Y2PdSn (space group Fm-3m)
functional: r2SCAN+rVV10
E$_{f}$: -0.82 eV per atom